Computed values

monoclinic zirconia (P21/c), substitutional Sr on the Zr site complexed with a vacancy on the O sublattice, charge -1, spin 1/2, on the O site with 3 Zr at a mean 2.09 Å, about C1 symmetry, nucleus: Zr with 6 O at 2.07 to 2.18 Å, with the most spin by DD-PBE0 on HSE06 geometries (remark: hardly checked against measurements for such a metal; much of the isotropic part may be the PAW potential's error; the isotropic part is numerically unsure by about 3 MHz; the orbital term is left out, and may be large; the isotropic part lacks core polarization) → ⁹¹Zr isotropic hyperfine coupling constant -113 MHz
ordered Hf0.5Zr0.5O2 (Pc), substitutional Sc on the Hf site complexed with H in an interstitial position, polar orthorhombic phase, Hf and Zr in alternate (001) planes, charge -1, spin 1/2, about C1 symmetry, nucleus: Zr with 7 O at 2.05 to 2.25 Å, 3.54 Å from the atom with the most spin by HSE06 hybrid DFT (remark: hardly checked against measurements for such a metal; this charge is never the stable one; much of the isotropic part may be the PAW potential's error; the isotropic part is numerically unsure by about 3 MHz; the orbital term is left out, and may be large; the isotropic part lacks core polarization) → ⁹¹Zr isotropic hyperfine coupling constant -13.3 MHz
o-hafnium oxide (Pca21), substitutional Ta on the Hf site complexed with substitutional Zr on the Hf site, charge 0, spin 1/2, about C1 symmetry, nucleus: Zr with 7 O at 2.04 to 2.28 Å, part of the defect, 3.77 Å from the atom with the most spin by DD-PBE0 on HSE06 geometries (remark: hardly checked against measurements for such a metal; the isotropic part is numerically unsure by about 3 MHz; the electron may be partly the host's own; the isotropic part lacks core polarization) → ⁹¹Zr isotropic hyperfine coupling constant 5.01 MHz
zirconium silicate (I41/amd), substitutional N on the O site complexed with substitutional P on the Si site, charge +1, spin 1/2, about Cs symmetry, nucleus: Zr with 7 O at 2.12 to 2.42 Å and 1 N at 2.33 Å, 2.33 Å from the atom with the most spin by HSE06 hybrid DFT (remark: the isotropic part is numerically unsure by about 3 MHz; the isotropic part lacks core polarization) → ⁹¹Zr isotropic hyperfine coupling constant 8.05 MHz
monoclinic gallium oxide, substitutional Fe on the Ga site complexed with substitutional Zr on the Ga site, charge +1, spin 5/2, on the Ga site with 6 O at a mean 2.00 Å and the Ga site with 6 O at a mean 2.00 Å, about C1 symmetry, nucleus: Zr with 6 O at 2.01 to 2.17 Å, part of the defect, 3.13 Å from the atom with the most spin by PBEsol on HSE06 geometries (remark: hardly checked against measurements for such a metal; the isotropic part is numerically unsure by about 3 MHz; the isotropic part lacks core polarization) → ⁹¹Zr isotropic hyperfine coupling constant -2.19 MHz
wurtzite aluminum nitride (P63mc), substitutional Hf on the Al site complexed with substitutional Zr on the Al site, charge 0, spin 1, about Cs symmetry, nucleus: Zr with 5 N at 2.09 to 2.79 Å, part of the defect and with the most spin by DD-PBE0 on HSE06 geometries (remark: hardly checked against measurements for such a metal; the ground state is unsure; much of the isotropic part may be the PAW potential's error; the isotropic part is numerically unsure by about 3 MHz; the orbital term is left out, and may be large; the isotropic part lacks core polarization) → ⁹¹Zr isotropic hyperfine coupling constant 17.9 MHz
A-type lanthanum oxide, substitutional Y on the La site complexed with substitutional Zr on the La site, charge 0, spin 1/2, about Cs symmetry, nucleus: Zr with 5 O at 2.06 to 2.13 Å, part of the defect and with the most spin by r2SCAN on HSE06 geometries (remark: this charge is never the stable one; the isotropic part is numerically unsure by about 3 MHz; the isotropic part lacks core polarization; in a test radical the isotropic part was over 25% off the all-electron value) → ⁹¹Zr isotropic hyperfine coupling constant -2.62 MHz
bixbyite yttrium oxide, substitutional Hf on the Y site complexed with substitutional Zr on the Y site, charge +1, spin 1/2, on the Y site with 6 O at a mean 2.28 Å and the Y site with 6 O at a mean 2.28 Å, about C1 symmetry, nucleus: Zr with 6 O at 2.11 to 2.26 Å, part of the defect and with the most spin by PBEsol on HSE06 geometries (remark: hardly checked against measurements for such a metal; much of the isotropic part may be the PAW potential's error; the isotropic part is numerically unsure by about 3 MHz; the orbital term is left out, and may be large; the isotropic part lacks core polarization) → ⁹¹Zr isotropic hyperfine coupling constant -40.1 MHz